Q: What does DFT (PBEsol) give for Ca2PbSnO6 in P21/c?
A: The atomic volume is 13.0 A^3/atom.